Simulation summary

## KCNS, film with its surfaces parallel to the (010) planes, t ≈ 13 Å, outermost S atoms replaced with Te
GGA-PBEsol results
calculated direct gap Eg,dir: 3.569 eV

## Co5Cu2Al7 [No. 123], Ir-for-Co substitution (IrCo) (site 2 of 3), Ir doping level: 20%
HSE06 results
remark: doubtful: the cells may be in different spin or electronic states, so their differences needn't come from the stated change
DOS near EF (about ±0.4 eV): 0.224 states/eV per atom

## V7Ru [No. 139], (100) slab, film thickness 10.5 Å
HSE06 results
WF: 4.8 eV

## Ag3SiTe4 [No. 121]
r²SCAN results
lattice parameter a: 6.249 angstrom
c lattice constant: 12.51 angstrom